rutile NiF2 (P4_2/mnm, No. 136)
functional: DFT-PBEsol
remark: not the ground state
largest spin moment on one atom: 1.720 μB
observed: ordered moment = 2 μB (tetragonal, for Ni, 23 K)

tetragonal Eu2Cu3Ga5 (P-4m2, No. 115)
functional: PBE+U
largest spin moment on one atom: 6.720 μB

orthorhombic CsTlVO3 (Cmcm, No. 63)
functional: DFT-r2SCAN
largest spin moment on one atom: 1.040 μB

MnP-type FeAs (Pnma, No. 62), biaxial ε∥ = -3%, (001) plane
functional: DFT-PBEsol
largest spin moment on one atom: 0.772 μB
mean in-plane stress, positive in tension: -10.32 GPa
observed: unstrained FeAs (MnP type, Pnma): ordered moment = 0.51 μB (for Fe, double helix)

FeOF (P42/m)
functional: DFT-r2SCAN
largest spin moment on one atom: 4.050 μB
observed: FeOF (P42/mnm): ordered moment = 4.8 μB (for Fe, 4.2 K)

CsCl-type ErZn
functional: revPBE
largest spin moment on one atom: 2.404 μB

Sc2Co2Ni (Cmce)
functional: DFT-PBE
largest spin moment on one atom: 0.610 μB

hexagonal Ca6MnN5 (P6_3/mcm, No. 193), in the ferromagnetic phase
functional: DFT-PBEsol
largest spin moment on one atom: 1.718 μB